Br4Hf [C2/c] | rev-vdW-DF2 (remark: has imaginary modes) | closest Br-Hf contact: 2.472 Å